Calculated properties

With r²SCAN+rVV10, we obtain for the etch step (*CH2)Si(CH3)3 + HCl(g) → *CH3 + SiCl(CH3)3(g) (HCl breaking the last Si-C back bond) on α-cristobalite SiO2(101) with 4.9 single silanols per nm² (1.63 nm² cell) (remark: not checked against measurements) a reactant adsorption energy (negative if bound) of -0.32 eV, a ΣE(isolated products) − ΣE(isolated reactants) of -0.91 eV, a ΔE_rxn (separated reactants → separated products, best site found) of -0.97 eV, an energy of reaction from infinitely separated reactants to surface-bound products prior to desorption of -1.51 eV and a desorption energy of the gas-phase product of 0.60 eV.